Computed values

1. VZrPbLiO₆ (space group R3): r2SCAN, static, by perturbation theory directional maximum of static d_SHG for like polarizations 28.24 pm/V, static powder SHG coefficient 12.94 pm/V
2. Zr₃ScN₃ (101) surface (space group Cm): DFT (PBEsol) E_surf 1.77 J/m^2
3. AlOF (space group Pmn2₁): r2SCAN meta-GGA optical dielectric constant calculated with r2SCAN 2.53
4. Bi₁₃O₂₀ (space group I23): r2SCAN meta-GGA E_form -1.25 eV atom⁻¹
5. WLi₄O₅ (space group I4): r2SCAN+U magnetic moment per atom 0.00 μ_B/atom
6. Bi2MgO6 (space group P42/mnm), temperature: 300, grain: 50: Boltzmann equation in PET-MAD, on a structure that the potential relaxed and DFT didn't average phonon thermal conductivity at room temperature from Boltzmann transport with an ML potential 13.19 W m-1 K-1, κph at room temperature along the most thermally conductive direction, from the BTE using a machine learning potential (MLP) 13.66 W m-1 K-1, κL along the lowest-κ direction at room temperature (MLIP, BTE) 12.24 W m-1 K-1, κL anisotropy (max/min) at room temperature from the phonon BTE with an ML potential 1.12, direction-averaged LTC in the isotopically pure limit at room temperature (MLP-based phonon BTE) 13.23 W m-1 K-1, average phonon linewidth as a percentage of frequency at room temperature from a BTE calculation with a machine learning potential (MLP) 1.25 %
7. NbScCa₂Si₂O₁₀ (space group P1̄): PBE0 E_form -3.18 eV atom⁻¹
8. Mo2TcSi (space group P42/mmc), (111) surface: r2SCAN meta-GGA E_surf 2.79 J/m^2
9. AlCu₆Si (space group P6̄m2): r2SCAN meta-GGA atomic volume 11.8 Å^3/atom
10. Sc₂LiO₃ (space group Immm), spin-orbit: if heavy: linear response in r2SCAN electron-phonon coupling strength 0.42
11. ilmenite-type VCuO₃ (space group R3̄): r2SCAN+U with independent particles and r2SCAN+U's gap, where absorption reaches 1 per μm (remark: by direct transitions alone, 0.05 eV above the indirect gap) photon energy at which the absorption coefficient reaches 1 μm⁻¹ 0.78 eV
12. Cd₂PrNaS₄ (space group P3̄m1), carriers: electrons: a model fitted to full electron-phonon transport (PBEsol, on bands fitted to HSE06's) optimal orientation-averaged n-type S²σ from a model fitted to full e-ph matrix elements 2.3 μW/(cm K²)